Task: estimate the optB88-vdW on rev-vdW-DF2 geometries result for an ordered monolayer of the sulfonic acid C4H10O3S (R-SO3H → RSO3* + H*, R = butyl, H* on a surface anion) on bare GaN(10-10) (3.04 molecules per nm², 1 per cell) (remark: this kind of calculation missed its lab check; such changes were mostly too negative).
Answer: work function change upon coating (vacuum level shift, no band bending) -0.22 eV

Task: estimate the r2SCAN on HSE06 geometries result for the F_O–F_O pair in cubic Y2O3 in Ia-3, No. 206 (charge -1, spin 1/2, about C1 symmetry, nucleus: O with 4 Y at 2.22 to 2.28 Å, 3.97 Å from the atom with the most spin) (remark: the sign means little, as η is near 1).
Answer: ¹⁷O quadrupole coupling constant -0.87 MHz

Q: What does r2SCAN + T-matrix give for Pt_In in rhombohedral Ga1 In1 O4 Zn1 in R3m, No. 160 (ordered cell, defect charge +1) (remark: not checked against measurements; the defect's scattering is probably a little low; a charged defect's resonance can depend on the cell's size; the real, disordered material conducts heat much less well)?
A: The f_res,min from the phonon scattering phase shifts, sharp or broad resonance is 2.6 THz.

Task: estimate the r2SCAN with semicore states result for a Zn atom (bonded to 4 O at 1.91 to 2.11 Å) in amorphous Ga-Zn-O with Ga:Zn = 1:1 (non-defective cell, melt-quench realization 6) (remark: such values missed their lab check; a learned potential made the glass).
Answer: zinc-67 quadrupolar coupling C_Q -15.5 MHz

Q: What does HSE06 on r2SCAN geometries give for an O atom (neighbours Ga at 1.88 Å (which has 4 O), Zn at 1.90 Å (3 O), Zn at 1.94 Å (4 O), Zn at 2.31 Å (5 O); 2.48 Å from the defect) at an O vacancy holding one H (charge +1; as H on metal; the missing O was bonded to 1 Ga and 2 Zn; nearest metals Ga at 1.7 Å, Zn at 2.0 Å, Zn at 2.1 Å, Ga at 3.0 Å and Zn at 3.4 Å) in amorphous Ga-Zn-O with Ga:Zn = 1:2 (remark: such values missed their lab check; a learned potential made the glass)?
A: The electric quadrupole coupling constant C_Q of the O-17 nucleus is 3.34 MHz and the quadrupolar asymmetry is 0.40.

Task: estimate the r2SCAN molecular dynamics result for one impact of a neutral 25 eV Xe atom on bare Si(100), with buckled dimers (p(2×2)) (incident along the normal, aimed at a point 0.1 Å from the highest Si atom, on a line that passes 0.10 Å from Si at the top and 1.82 Å from Si 1.4 Å below the top, slab at 0 K, depths below the host's highest atom, negative above it) (remark: one trajectory, not a mean).
Answer: potential energy gain after 551.4 fs 9.63 eV and potential energy gain after 593.4 fs 8.79 eV

Q: What does r2SCAN+rVV10//rev-vdW-DF2 give for the reaction H2* + Cl* → HCl* + H* on Si-terminated tetragonal WSi2(112) precovered with 8.0 Cl per nm² (cell cross-section 1.24 nm^2) (remark: the same calculation in rev-vdW-DF2 missed its lab check on clean surfaces' barriers; the surface itself rearranges; the layer rearranges into a lower form than its reference; the layer has a lower arrangement that the search missed; the barrier may be too high, as the path starts above the reactants' lowest state; may include a further rebuilding of the surface; DFT didn't follow the whole path)?
A: The activation barrier with respect to the separately adsorbed reactants is 1.34 eV.

Q: What does DFT-r2SCAN give for an In atom (bonded to 6 O; 3.73 Å from the defect) at an O vacancy holding one H (charge -1; as H on metal; the missing O was bonded to 3 In and 1 Ga; nearest metals Ga at 1.9 Å, In at 2.4 Å, In at 2.6 Å, In at 2.7 Å and In at 3.1 Å) in amorphous In-Ga-O with In:Ga = 1:1 (remark: not checked against measurements; a learned potential made the glass; it may ionize in a larger cell; metals trap two of the electrons, and in HSE06 such forms are almost never as stable as charge +1; includes a lasting rearrangement of the glass; without the cell's charged background, about 0.2 eV higher per unit of positive charge; with the core hole its sign may differ)?
A: The initial-state In 1s core-level shift (CLS) from the mean In binding energy in the defect-free film is 0.11 eV and the In 1s binding energy shift without final-state effects, relative to the same atom in the absence of the defect is -0.11 eV.

Q: What does DFT-PBEsol give for a single H adatom on uncoated InP(110) (remark: not checked against measurements)?
A: The adatom binding energy relative to the free atom (negative = bound) is -2.050 eV.

Task: estimate the collision-limit rate theory on PBE0-D3(BJ)//ωB97X-D3(BJ) result for the ligand redistribution ZrH3Cl(g) + SiH4(g) → ZrH4(g) + SiH3Cl(g) (remark: not checked against measurements; no saddle was found, and the real rate may be far lower).
Answer: base-10 logarithm of an upper limit to the limiting high-pressure rate constant k_∞ in cm³ molecule⁻¹ s⁻¹ at 100 °C -28.9, base-10 logarithm of an upper limit to the limiting high-pressure rate constant k_∞ in cm³ molecule⁻¹ s⁻¹ at 200 °C -24.7, base-10 logarithm of an upper limit to the limiting high-pressure rate constant k_∞ in cm³ molecule⁻¹ s⁻¹ at 300 °C -22.0 and base-10 logarithm of an upper limit to the limiting high-pressure rate constant k_∞ in cm³ molecule⁻¹ s⁻¹ at 400 °C -20.1

Task: estimate the r2SCAN+rVV10 result for AlN, layered hexagonal, buckling suppressed by constraint, cation-site dopants Li (12.5%) and P (12.5%) (unstressed, disorder represented by a single Al36Li6P6N48 quasirandom cell).
Answer: average effective coordination number of Al 4.3, average bond distance of Al to its bonded neighbors 1.921 Å, average effective coordination number of P 4.2, average bond distance of P to its bonded neighbors 1.725 Å, average effective coordination number of Li 4.6 and average bond distance of Li to its bonded neighbors 2.047 Å

Q: What does RPBE-D3//r2SCAN+rVV10 give for aniline adsorbed on fluorinated α-Al2O3(1-102), with 8.2 terminal F and 8.2 bridging F per nm² (coverage 0.82 per nm², intact) (remark: not checked against measurements; the surface is metastable, as it has a lower form; a bond of the surface opens)?
A: The adsorption energy, defined as E(adsorbate/surface) − E(surface) − E(free adsorbate) is -2.10 eV.

Q: What does rev-vdW-DF2 give for an ordered monolayer of the phosphonic acid C12H27O3P (R-PO(OH)2 → RPO3H* + ½ H2, R = dodecyl) on clean Ru(0001) (3.97 molecules/nm², 1 per cell) (remark: this kind of calculation missed its lab check; such tilts were far too large)?
A: The tilt angle of the tails relative to the surface normal is 46 degrees.

Task: estimate the DD-PBE0 + transition-state theory with r2SCAN prefactors result for interstitial H in amorphous Sn-Zn oxide (Sn:Zn = 1:2) (154-atom sample no. 1) (remark: a learned potential made the glass; the activation energy is too high, to judge by measurements on In-Ga-Zn oxides).
Answer: Arrhenius activation energy of the defect diffusivity (q = +1, 100–400 °C) 1.12 eV and log10 of the diffusion pre-exponential factor D_0 in cm²/s, charge state +1, 100 to 400 °C -3.3

Q: What does HSE06 on r2SCAN geometries give for Ni on Ga's site at the P core of the Lomer edge dislocation in GaP in F-43m (Burgers vector 1/2⟨110⟩, line along ⟨110⟩, glide plane (001), core structure: 5/7 ring, one defect per 15.4 Å of line) (remark: the same calculation in r2SCAN missed its lab check in Si; may be much too strong, as the cell's other dislocations add to the shear; the crystal between the cell's cores is strongly sheared)?
A: The binding energy to the dislocation in charge state 0 (positive = attractive) is 0.66 eV.

Task: estimate the HSE06 on r2SCAN geometries result for a Zn atom (bonded to 5 O; to 4 O without the defect; 3.82 Å from the defect) at an O vacancy (charge +2; the missing O was bonded to 1 In and 2 Zn; nearest metals Zn at 2.0 Å, Zn at 2.4 Å, In at 2.7 Å, Ga at 3.1 Å and Ga at 3.5 Å) in amorphous In-Ga-Zn oxide (In:Ga:Zn = 1:1:2) (remark: such values missed their lab check; a learned potential made the glass).
Answer: zinc-67 quadrupolar coupling C_Q 24.4 MHz